Calculated properties

gaseous SnMe(NH2)⁺, doublet, cation of: amido(methyl)tin | ωB97X-D3(BJ) | zero-point energy 1.647 eV | lowest harmonic wavenumber 39 cm-1 | highest harmonic wavenumber 3678 cm-1
*CH<sub>2</sub>C(C)C → *CHC(C)C + *H over Ru(10-15) | rev-vdW-DF2 (remark: not checked against measurements) | reaction energy (each species adsorbed separately) 0.63 eV
wurtzite aluminum nitride, In–vacancy pair moving on the Al sublattice, path: the lowest for long-range travel within one plane, charge -3 | r²SCAN (remark: a rival form or path lies close; not checked against measurements) | migration volume (positive if pressure raises the barrier) -1.5 Å³ | slope of the migration barrier with tensile biaxial strain in the (001) plane 131 meV/% | slope of the migration barrier with tensile strain under uniaxial stress along [100] (minimum over orientations) -15 meV/% | slope of the migration barrier with tensile strain under uniaxial stress along [100] (maximum over orientations) 159 meV/%
gaseous TiF2(OH), name: difluoro(hydroxo)titanium | ωB97X-D3(BJ) | Ti-F distance (center to ligand) 1.789 Å | Ti-O distance 1.782 Å | F-Ti-F angle 120 degrees | F-Ti-O angle 120 degrees